Simulation summary

With DFT-HSE06, we obtain for a (0 1 0)-oriented surface of TiAl (space group Pmma) (film thickness 9.7 Å) a N(E) within ~0.2 eV of EF of 0.564 states/eV per atom.
Calculations on the (100) surface of CaAuZn3 (space group I4mm) (6.1 Å film) with WC (remark: doubtful) yield a N(E) within ~0.2 eV of EF of 0.466 states/eV per atom.